Computed values

Compound & Functional & Remark & Formation energy per atom of monolayer 3 relative to the unstrained bulk metal [eV] \\
\hline
Pt(110) substrate with a pseudomorphic Al coating & DFT (PBEsol) & the same calculation in r2SCAN+rVV10 missed its lab check on wetting & -0.27 \\
Al(110) substrate with a pseudomorphic Zn coating & rev-vdW-DF2 & the same calculation in r2SCAN+rVV10 missed its lab check on wetting; two layers have merged into one denser, buckled layer & -0.04 \\